First-principles data

Crystal; Space group; System; Theory; Remark; Result
In2Ga4AlSb7; R3m; +4.5% biaxial strain in the (11-20) plane; DFT-PBEsol; -; "E_strained − E_unstrained 34.06 meV per atom; mean in-plane stress σ_∥ (positive = tensile) 3.819 GPa"
Co2Ag2CuRh; No. 12; -; DFT-PBEsol; -; "electronic DOS in a window of about ±0.4 eV centered on the Fermi energy 0.975 states/eV per atom; spin polarization near the Fermi level -60.06 %; maximum local spin moment 1.844 Bohr magnetons"
FeCo3Pt; No. 11; biaxially strained by -1.5% in the (001) plane; DFT-PBEsol; -; "largest Co–ligand distance in the first coordination shell 2.715 Å; lattice strain perpendicular to the (001) planes 1.583 %"
BaSbAsO6; No. 149; -; DFT-HSE06; -; conduction-band effective mass 0.43 m_e
PbCdSeTe; No. 10; -; PET-OMat-S (machine-learned potential); -; compression modulus 45 GPa
CuLi2IrH6; No. 164; -; DFT-r2SCAN; -; conduction-band effective mass 0.52 m_e
Au2TiF6; No. 162; -; DFT (LDA); -; volume per atom 13.0 A^3/atom
Ti4Ru8SnGe3; No. 221; -; DFT-HSE06; -; calculated smallest valence-to-conduction band gap at the same k-point 0.767 eV
SnPbSeTe; No. 160; -; DFT (LDA); doubtful: the gap is so narrow that the bands may be crossed or inverted; calculated electronic band gap 0.10 eV
Hf2GeSiO8; No. 115; biaxially strained by +1.5% in the (001) plane; DFT (LDA); -; conduction-band effective mass 0.61 m_e
Zr2Hf2S7Se; No. 8; -; DFT-PBEsol; doubtful: the gap is so narrow that the bands may be inverted; conduction-band effective mass 0.22 m_e
KAgGaBO4; No. 82; -; DFT-PBEsol; -; conduction-band effective mass 0.35 m_e
ordered PbSe0.5Te0.5; No. 8; -; r2SCAN+rVV10; -; volume per atom 31.7 A^3/atom
Ta3Ti3WIr5; No. 35; at 2.5 gigapascals; DFT-HSE06; -; calculated electronic band gap 0.00 eV
BaSc2HfO6; P4/mmm; -; DFT-r2SCAN; -; conduction-band effective mass 0.65 m_e
AlSbSe4; C2/m; -; HSEsol; -; calculated electronic band gap 0.00 eV